Calculated properties

At the r2SCAN+rVV10 level, ordered ZnSe₀.₇₅Te₀.₂₅ (space group Pmm2) (+5.4% shear strain between [100] and [001]) shows a lowest Γ-point phonon frequency excluding acoustic modes (imaginary reported as negative) of 52.21 cm^-1.